DFT results

| Compound | Space group | System | Functional | Energy of substitution [eV] |
|---|---|---|---|---|
| In2Ga3P4Sb | Cm | Se at the P position (site 4 of 4), 1/12 substitution | HSE06 | 0.4 |